At the PBEsol at r²SCAN's lattice level, a nearest-neighbor Li_{Ga}–Mn_{Ga} pair in GaN (gallium(III) nitride) (charge 0, Cs symmetry) shows a ⟨d(Li–N)⟩ over 3 N neighbors of the defect Li of 1.994 Å.